- CuCrTeO6 (space group Pnn2): r²SCAN+U enthalpy of formation -1.39 eV per atom
- AuSi (space group Cmcm): r2SCAN rms group velocity of electrons at the Fermi energy 5.85 10⁵ m/s, a-axis plasma frequency 0.86 eV, Drude plasma frequency for E ∥ b 1.38 eV, c-axis plasma frequency 1.48 eV
- Mg6SiO8 (space group No. 225): Boltzmann equation in r²SCAN proportion of κL due to wave-like phonon tunnelling at room temperature (Boltzmann equation, r2SCAN) 4.35 %, lattice thermal conductivity anisotropy ratio κ_max/κ_min at room temperature (BTE, r2SCAN) 1.00, smallest principal value of the lattice thermal conductivity tensor at room temperature from the Boltzmann transport equation with r²SCAN 17.00 W m-1 K-1, mean relative phonon linewidth at room temperature (BTE, r2SCAN) 1.04 %, orientationally averaged κ_lat at room temperature from r2SCAN 17.0 W m-1 K-1
- Mo2B3 (space group No. 63): r2SCAN crystallographic density Dx 7.97 g/cm3, energy above the convex hull of competing phases 89 meV atom⁻¹, cohesive energy Ec 6.36 eV per atom, D(EF) 0.39 per eV per atom
- RhTbO3 (space group No. 62): r²SCAN+rVV10 crystallographic density Dx 9.07 g/cm3, energy above the convex hull of competing phases -68 meV atom⁻¹
- Al10Mn2Ca (space group No. 69): r²SCAN, with independent particles k_film(248 nm) 2.96, n (film, λ = 248 nm) 1.05
- Cd2ZnTe3 (space group Cc): Boltzmann equation in r²SCAN+rVV10 proportion of κL due to wave-like phonon tunnelling at room temperature (Boltzmann equation, r2SCAN) 3.06 %, maximum-to-minimum directional phonon thermal conductivity ratio at room temperature from vdW-corrected r²SCAN 1.12, vdW-corrected r2SCAN phonon thermal conductivity κph in the direction of poorest heat conduction at room temperature 3.79 W m-1 K-1, mean phonon Γ/ω (r2SCAN+vdW, 300 K) 1.9 %, average lattice thermal conductivity at room temperature from the Boltzmann transport equation with r2SCAN 3.95 W m-1 K-1
- AgLi3Ge (space group No. 160): r²SCAN+rVV10 enthalpy of formation -0.29 eV per atom